Simulation summary

Crystal & System & Functional & Remark & Thermochemical threshold E$_{th}$(0 K) [eV] \\
\hline
WHCl$_{2}$⁺ + H + 2e⁻ channel in electron ionization of gaseous WH$_{2}$Cl$_{2}$ & - & PBE0-D3(BJ)//ωB97X-D3(BJ) & not checked against measurements & 10.94 \\
gas-phase reaction e + CHF$_{2}$CH$_{2}$ → C$_{2}$H$_{3}$F + F⁺ + 2e & parent molecule: 2,2-difluoroethyl radical & ωB97M-V//ωB97X-D3(BJ) & not checked against measurements & 19.70 \\
gas-phase reaction e + PCl$_{2}$(SH) → PCl(SH) + Cl⁺ + 2e & - & B2GP-PLYP-D3(BJ)//ωB97X-D3(BJ) & not checked against measurements & 16.05 \\
ion-pair production in the gas phase (e + HfHF → HfH⁺ + F⁻ + e) & - & CCSD(T)//ωB97X-D3(BJ) & not checked against measurements & 10.28 \\
gas-phase dissociative electron attachment e⁻ + MoCpH → MoCp⁻ + H & - & r2SCAN-D4//ωB97X-D3(BJ) & not checked against measurements; a ground state's spin is unsure & 1.92 \\
ion-pair production in the gas phase (e + CH$_{3}$I → CH$_{2}$I⁺ + H⁻ + e) & - & CCSD(T)//ωB97X-D3(BJ) & not checked against measurements & 11.81 \\
ion-pair production in the gas phase (e + SiOI$_{2}$ → SiI$_{2}$⁺ + O⁻ + e) & - & B2GP-PLYP-D3(BJ)//ωB97X-D3(BJ) & not checked against measurements & 12.73 \\
gas-phase dissociative ionization e⁻ + TeHEt → TeH + C2H5⁺ + 2 e⁻ & - & PBE0-D3(BJ)//ωB97X-D3(BJ) & not checked against measurements & 10.27 \\
gas-phase Mg(OH)⁺ production via e⁻ + Mg(OH)$_{2}$ → Mg(OH)⁺ + OH + 2e⁻ & - & PBE0-D3(BJ)//ωB97X-D3(BJ) & not checked against measurements & 11.95 \\
the gas-phase ion-pair formation e⁻ + Ti(OiPr)3 → Ti(OiPr)2⁺ + OiPr⁻ + e⁻ & - & B2GP-PLYP-D3(BJ)//ωB97X-D3(BJ) & not checked against measurements & 9.11 \\
the gas-phase dissociative ionization e⁻ + SiI → Si⁺ + I + 2 e⁻ & - & CCSD(T)//ωB97X-D3(BJ) & not checked against measurements & 11.07 \\
gas-phase reaction e + SeF$_{3}$ → SeF$_{2}$ + F⁺ + 2e & - & ωB97M-V//ωB97X-D3(BJ) & not checked against measurements & 20.09 \\
gas-phase dissociative ionization e⁻ + AlH2(NMe3) → AlH2 + NMe3⁺ + 2 e⁻ & - & CCSD(T)//ωB97X-D3(BJ) & not checked against measurements & 9.07 \\
gas-phase dissociative electron attachment e⁻ + GaMe2Br → GaMeBr⁻ + CH3 & - & r2SCAN-D4//ωB97X-D3(BJ) & not checked against measurements & 1.07 \\
gas-phase negative ion formation via e⁻ + SnOF$_{2}$ → SnF$_{2}$ + O⁻ & - & PBE0-D3(BJ)//ωB97X-D3(BJ) & not checked against measurements & 0.46 \\
the gas-phase dissociative electron attachment e⁻ + SiH2(OMe)2 → SiH(OMe)2⁻ + H & - & B2GP-PLYP-D3(BJ)//ωB97X-D3(BJ) & not checked against measurements & 2.79 \\
gas-phase negative ion formation via e⁻ + SnCl$_{2}$Br → SnCl$_{2}$ + Br⁻ & - & PBE0-D3(BJ)//ωB97X-D3(BJ) & not checked against measurements & -1.82 \\
the gas-phase dissociative ionization e⁻ + CuCl(OH) → Cu(OH)⁺ + Cl + 2 e⁻ & - & PBE0-D3(BJ)//ωB97X-D3(BJ) & not checked against measurements & 12.43 \\
gas-phase reaction e + PO$_{2}$Cl → PO$_{2}$ + Cl⁺ + 2e & - & CCSD(T)//ωB97X-D3(BJ) & not checked against measurements & 16.33 \\
reaction TiF$_{2}$(OH)$_{2}$(g) + e⁻ → TiF$_{2}$(OH)⁺(g) + OH⁻(g) + e⁻ & - & r2SCAN-D4//ωB97X-D3(BJ) & not checked against measurements & 11.44 \\
gas-phase dissociative ionization e⁻ + SiMe3(NEt2) → SiMe3 + NEt2⁺ (rearranged) + 2 e⁻ & - & CCSD(T)//ωB97X-D3(BJ) & not checked against measurements & 9.22 \\
the gas-phase ion-pair formation e⁻ + n-C3F7OCF=CF2 → CF3CF2CFOCFCF2⁺ + F⁻ + e⁻ & parent molecule: perfluoro(propyl vinyl ether) & r2SCAN-D4//ωB97X-D3(BJ) & not checked against measurements & 9.68 \\
gas-phase dissociative electron attachment e⁻ + SnMe3(OPh) → SnMe2(OPh) + CH3⁻ & - & ωB97M-V//ωB97X-D3(BJ) & not checked against measurements & 2.90 \\
reaction S(OH)$_{2}$(g) + e⁻ → S(OH)⁻(g) + OH(g) & - & B2GP-PLYP-D3(BJ)//ωB97X-D3(BJ) & not checked against measurements & 1.52 \\